Compound	Space group	Case	Theory	Remark	Result
individual Co atom on the (110) surface of V	-	-	r2SCAN+rVV10	this method missed its lab check on barriers; functionals disagree on its spin; the slab's magnetism may be an artefact	Ed (hopping, easiest direction) 0.224 eV
amorphous In-Ga-Zn oxide (In:Ga:Zn = 3:1:1)	-	O atom (neighbours In at 2.03 Å (which has 6 O), In at 2.05 Å (6 O), In at 2.10 Å (6 O)), defect-free, quenched sample 8, 1 eV broadening, energy scale calibrated to ZnO's measured peak	LAK with a full core hole on r2SCAN geometries	such values missed their lab check; a learned potential made the glass	photon energy at which the O K-edge absorption cross section first reaches 0.25 Mb 531.44 eV; center of mass of the O K-edge XAS spectrum between 528 and 548 eV 538.53 eV; O K-edge NEXAFS peak position (1st of 4) 532.9 eV; E_peak (O K-edge XAS, 2nd of 4 peaks) 535.0 eV; E_peak (O K-edge absorption, peak 3 of 4) 538.1 eV; location of the 4th of 4 maxima in the O K-edge absorption cross-section 540.5 eV
gaseous ScCp3	-	name: tris(cyclopentadienyl)scandium	binary-encounter-Bethe (BEB) theory on G0W0 levels//ωB97X-D3(BJ)	not checked against measurements	total electron impact ionisation cross-section at 50 eV 39.8 Å²; total electron impact ionisation cross-section at 70 eV 41.4 Å²; total electron impact ionisation cross-section at 100 eV 39.9 Å²; total electron impact ionisation cross-section at 200 eV 31.2 Å²; total electron impact ionisation cross-section at 500 eV 18.1 Å²; total electron impact ionisation cross-section at 1000 eV 10.9 Å²
cubic MgO	No. 225	B-on-Mg substitution neighboring a Na-on-Mg substitution, charge +1, spin 1/2, about C1 symmetry	DFT-HSE06	-	total net spin on boron atoms 0.00 electrons; total net spin on magnesium atoms -0.01 electrons; total net spin on sodium atoms 0.00 electrons; total net spin on oxygen atoms 1.01 electrons